First-principles data

Q: What does r2SCAN with spin–orbit coupling give for mullite-type Al2Bi2Ga2O9?
A: The valence spin splitting is 0.00 meV, the valence spin splitting coefficient α is 0.00 eV Å, the conduction spin splitting is 0.00 meV and the conduction spin splitting coefficient α is 0.00 eV Å.

Q: What does r2SCAN with spin–orbit coupling give for C7H7N13O7 (space group No. 2)?
A: The valence spin splitting is 0.00 meV, the valence spin splitting coefficient α is 0.00 eV Å, the conduction spin splitting is 0.00 meV and the conduction spin splitting coefficient α is 0.00 eV Å.

Task: estimate the r2SCAN with spin–orbit coupling result for As2CeCs2O6 (space group No. 12).
Answer: valence spin splitting 0.00 meV, valence spin splitting coefficient α 0.00 eV Å, conduction spin splitting 0.00 meV and conduction spin splitting coefficient α 0.00 eV Å

Task: estimate the r2SCAN with spin–orbit coupling result for B4O12Sb2Sr (space group No. 15).
Answer: valence spin splitting 0.00 meV, valence spin splitting coefficient α 0.00 eV Å, conduction spin splitting 0.00 meV and conduction spin splitting coefficient α 0.00 eV Å